[HSE06 ΔSCF on r2SCAN+rVV10 geometries] hydroxylated (111) surface of bixbyite-type In2O3 with a bridging OH coverage of 3.4 nm⁻², surface In atom (bonded to 5 O, and to O of the adsorbate; 1.4 Å below the adsorbate-free surface's top heavy atom; one of 2 alike) beside reacted HCOOH (split into CHO2 (on In) and H (on O)), coverage 0.56 per nm² (remark: its calibration, in a metal, may not carry over; other products may be lower): E_B(In 3d5/2) (adsorbate-free surface E_vac = 0, calibrated to one experimental line) = 448.53 eV